- Cd3Mg2ZnSe5Te (Cm): HSE06 mixing energy relative to Cd3Zn3Se5Te and Cd3Mg3Se5Te in the Cm structure 9.129 meV per atom